{"formula": "CaBa3", "sg": "No. 12", "case": "neutral vacant Ba site (site 1 of 3), 32-atom supercell", "xc": "DFT-r2SCAN", "DOS near EF (about ±0.4 eV) [states/eV per atom]": 1.603}